{"compound": "α-Ta2C", "method": "DFT (r2SCAN)", "ρ(300 K) [μΩ cm]": 13.9, "experiment": "resistivity 49 μΩ cm (293 K)"}
{"compound": "Al2SiTe", "space_group": "I-42d", "method": "DFT (r2SCAN)", "bulk modulus K [GPa]": 58}